DFT results

an N dangling bond (backed by three Ga) near the interface of Si3N4 on the polar faces of GaN, 0.8 Å into the GaN from interface 2, the N face, (000-1), of GaN against Si3N4, total charge +1, reaction: N-H + H on an anion → bare N + H2; DFT-r2SCAN (remark: one path at one site in one model; not checked against measurements); E_initial w.r.t. isolated dangling bond (q = 0) + H2(g) + hole at the GaN VB edge -5.13 eV